compound & case & theory & remark & result \\
\hline
amorphous SiO2 with 4.1 OH per nm² & band of the Si-O stretch of O bonded to Hf and Si (mixed with the antisymmetric Hf-O stretch of O bonded to Hf and Si; the 3rd highest in wavenumber of 3 such; one mode per cell) at the reacting site after the step O-H* + (O)2HfCl2* → (O)3HfCl* + HCl (earlier: HfCl4 binds at O-H and loses Cl as HCl, then the grafted group loses Cl as HCl to another O-H), 1.5 nm² cell & GGA-PBEsol & one small patch, and a learned potential made the glass; the product may have lower forms & bond length averaged over the stretching bonds 1.636 Å \\
hydroxyl-terminated α-Al$_{2}$O$_{3}$(0001) (15.3 μ-OH/nm²) & band of the antisymmetric Si-Cl stretch of Cl bonded to Si (mixed with the skeletal bend at Si bonded to three Cl and O; 2 modes per cell) at the reacting site after the step O-H* + SiCl4 → O-SiCl3* + HCl, lateral cell size 1.4 nm² & r²SCAN+rVV10 & the product may have lower forms & bond length averaged over the stretching bonds 2.062 Å; Cartesian force constant of the bonded pair projected onto the bond axis 12.8 eV/Å² \\
otherwise H-saturated Si(110) surface & band of the Si-Cl stretch of Cl bonded to Si (mixed with the motion of the slab's own bonds; one mode per cell) at the reacting site after the step SiH3Cl(g) → SiH3* + Cl* (at two bonded surface atoms (bare Si and bare Si)), lateral cell size 1.3 nm² & rev-vdW-DF2 & the product may have lower forms & bond length averaged over the stretching bonds 2.110 Å \\
hydroxylated m-HfO$_{2}$(-111) with 2.3 terminal and 2.3 bridging OH groups per nm² & band of the Si-O stretch of O bonded to Hf and Si (mixed with the skeletal bend at Si bonded to three C and O; bend of OH bonded to two Hf; one mode per cell) at the reacting site after the step O-H* + SiMe3Cl → O-SiMe3* + HCl, lateral cell size 1.3 nm² & r²SCAN+rVV10 & the product may have lower forms & bond length averaged over the stretching bonds 1.636 Å; Cartesian force constant of the bonded pair projected onto the bond axis 24.1 eV/Å²; relative weight of the specified vibration in the band 50 % \\